First-principles data

DFT-PBEsol predicts that tetragonal Zr2Ag3 [I4/mmm] has a formation energy from the elements of -0.06 eV atom⁻¹.